monoclinic ZrMo3Se3Te5 in No. 6, 2D form, layer count 1 by PBE+D3(BJ) -> DOS within ~0.2 eV of E_F 0.517 states/eV per atom
CoFe, (010) film, about 8 Å thick ({110} on the underlying cubic axes), with Ru for the outermost Fe by optB86b-vdW -> DOS within ~0.2 eV of E_F 1.361 states/eV per atom, spin polarisation in the vicinity of the Fermi level -35.67 %, highest spin moment of any atom 2.532 μ_B
tetragonal KNi2Se2 (potassium nickel selenide) in No. 139, (101) slab, 7.4 Å slab by LDA -> DOS within ~0.2 eV of E_F 1.051 states/eV per atom
CoN in F-43m, (110) surface, 4.5 Å film by vdW-DF-cx -> DOS within ~0.2 eV of E_F 0.700 states/eV per atom
trigonal LiNiOS in No. 156, (11-20) slab, 7.5 Å slab by BLYP -> DOS within ~0.2 eV of E_F 0.710 states/eV per atom
monoclinic WSTe in No. 6, 2D form, 2L by PBE+D3(BJ) -> DOS within ~0.2 eV of E_F 0.274 states/eV per atom
B1 indium nitride, (110) slab, 6.6 Å slab by PBEsol -> DOS within ~0.2 eV of E_F 0.185 states/eV per atom
tetragonal intermetallic NbNiAl2 in No. 119, (100) slab, 7.5 Å slab by r2SCAN -> DOS within ~0.2 eV of E_F 0.826 states/eV per atom
tetragonal intermetallic TaWMo in No. 107, (100) slab, 9.5 Å slab by PBE -> DOS within ~0.2 eV of E_F 0.937 states/eV per atom
orthorhombic intermetallic CoPd in No. 59 by LDA -> DOS within ~0.2 eV of E_F 1.128 states/eV per atom, Fermi-surface average of v_F 2.872 10⁵ m/s, spin polarisation in the vicinity of the Fermi level -74.81 %, highest spin moment of any atom 1.805 μ_B [measured: CoPd (phase not stated): ordered moment = 1.97 μB (for Co, neutron diffraction)]
hexagonal TiTaSi2 (titanium tantalum silicide) in No. 187, (11-20) slab, 7.3 Å slab by PBEsol -> DOS within ~0.2 eV of E_F 0.779 states/eV per atom
D023 ZrAl3 in I4/mmm by PBE -> DOS within ~0.2 eV of E_F 0.274 states/eV per atom
orthorhombic TiNbSi4 (titanium niobium silicide) in No. 22 by r2SCAN -> DOS within ~0.2 eV of E_F 0.242 states/eV per atom
orthorhombic Ti2CrN3 (titanium chromium nitride) in No. 71, (001) slab, 13.2 Å slab by r2SCAN -> DOS within ~0.2 eV of E_F 0.326 states/eV per atom, spin polarisation in the vicinity of the Fermi level -9.44 %, highest spin moment of any atom 2.549 μ_B
tetragonal intermetallic MnCuCdAl in No. 99, (110) slab, 8.0 Å slab by WC -> DOS within ~0.2 eV of E_F 0.561 states/eV per atom, spin polarisation in the vicinity of the Fermi level -21.53 %, highest spin moment of any atom 3.285 μ_B
orthorhombic rhodium ditelluride in No. 58, (100) slab, 10.8 Å slab by PBE -> DOS within ~0.2 eV of E_F 0.800 states/eV per atom